Simulation summary

When CoAgCu2 (space group #187) is calculated with PBEsol, the a is 2.617 Å, the cell parameter along the c axis is 8.516 Å, the volumetric mass density is 9.665 g/cc, the mean NN distance is 2.522 Å and the minimum nearest-neighbour distance is 2.490 Å.
We ran PBE on Ni_Fe in calcite-type iron borate (1 in every 8 substituted) and found that its a is 4.649 Å, its cell parameter along the c axis is 14.60 Å, its average distance from the dopant site to its 6 nearest neighbors is 2.057 Å and its lattice volume change on a per-atom basis is -0.751 %.
We ran PBE on stishovite (SiO2) (space group P42/mnm) (under +1.2% of biaxial strain in the (001) plane) and found that its a is 4.284 Å and its cell parameter along the c axis is 2.678 Å. As measured, unstrained SiO2 (stishovite, P42/mnm) has a = 4.18, c = 2.667 Å.
We ran PBEsol on SnSi7C6Ge2 (space group #6) and found that its a is 5.845 Å, its b lattice parameter is 3.245 Å, its cell parameter along the c axis is 11.23 Å and its β angle of the conventional unit cell is 99.21 deg.
We ran PBE on In_Sn in SnGe2Se2Te (space group #156) (1 in every 4 substituted) and found that its a is 4.114 Å, its cell parameter along the c axis is 10.80 Å, its average distance from the dopant site to its 3 nearest neighbors is 2.933 Å and its lattice volume change on a per-atom basis is -0.850 %.
When InGa3As2Sb2 (space group #6) is calculated with PBEsol, the a is 6.946 Å, the b lattice parameter is 4.232 Å, the cell parameter along the c axis is 7.325 Å, the volumetric mass density is 5.532 g/cc, the mean NN distance is 2.527 Å and the β angle of the conventional unit cell is 90.14 deg.
We ran PBE on a (10-11) film of CaZn2Sb2 (approximately 14 Å thick) and found that its a is 4.491 Å, its b lattice parameter is 16.85 Å, its mean NN distance is 2.770 Å and its thickness d from the bottommost to the topmost atom is 11.12 Å.
We ran PBE on SrFe2As2 (space group I4/mmm) (remark: doubtful) and found that its a is 3.968 Å, its cell parameter along the c axis is 11.61 Å, its volumetric mass density is 6.341 g/cc, its mean NN distance is 2.510 Å and its minimum nearest-neighbour distance is 2.315 Å. Experimentally, it has a = 3.92, c = 12.4 Å (tetragonal, 300 K) and a density of 6.098 g/cm³ (ThCr2Si2 type, single crystal, 250 K, single-crystal x-ray diffraction).
When Hf_Ca (14-fold site) in Ca2CdGe (space group #69) (6.25% Hf doping) is calculated with PBE, the a is 8.104 Å, the b lattice parameter is 9.908 Å, the cell parameter along the c axis is 10.06 Å, the average distance from the dopant site to its 14 nearest neighbors is 3.361 Å and the lattice volume change on a per-atom basis is -2.092 %.
We ran LDA on Cd6Se5Te (space group #146) and found that its a is 7.461 Å and its cell parameter along the c axis is 21.12 Å.
When a (010) film of titanium digermanide (approximately 11 Å thick) is calculated with PBEsol, the a is 5.002 Å, the b lattice parameter is 8.727 Å, the mean NN distance is 2.594 Å and the thickness d from the bottommost to the topmost atom is 9.723 Å.
When Se_As (site 4 of 4) in Ga3Al2As4Sb (space group #160) (25% Se doping) is calculated with PBEsol, the a is 4.148 Å, the cell parameter along the c axis is 49.07 Å, the average distance from the dopant site to its 4 nearest neighbors is 2.503 Å and the lattice volume change on a per-atom basis is 1.793 %.
When KLiNb2Se4 (space group P-3m1) is calculated with PBEsol, the a is 3.517 Å, the cell parameter along the c axis is 14.82 Å, the volumetric mass density is 5.729 g/cc, the mean NN distance is 2.681 Å and the minimum nearest-neighbour distance is 2.602 Å.
When As_Ge (site 3 of 5) in SiGe (space group #8) (20% As doping) is calculated with PBEsol (remark: doubtful), the a is 20.34 Å.
When Al_Si (site 2 of 2) in YSi2NbO8 (space group #82) (1 in every 4 substituted) is calculated with PBE, the a is 4.826 Å, the cell parameter along the c axis is 10.64 Å, the average distance from the dopant site to its 4 nearest neighbors is 1.808 Å and the lattice volume change on a per-atom basis is 1.094 %.
When Sc_Ta in HfTaNbC3 (space group #156) (1 in every 4 substituted) is calculated with r²SCAN, the a is 3.206 Å, the cell parameter along the c axis is 7.852 Å, the average distance from the dopant site to its 6 nearest neighbors is 2.285 Å and the lattice volume change on a per-atom basis is 0.660 %.